Task: estimate the HSE06 result for TiMnRhPb in F4̄3m.
Answer: volume per atom 15.3 Å3/atom

Q: What does PBEsol give for RbCo₂P₂ in I4/mmm?
A: The mass per unit volume is 4.904 g cm⁻³, the average nearest-neighbor distance ⟨d_NN⟩ is 2.417 Å, the a-axis length is 3.627 Å, the lattice constant c is 13.65 Å and the avg. NN distance at the Rb site (20 neighbors) is 3.627 Å.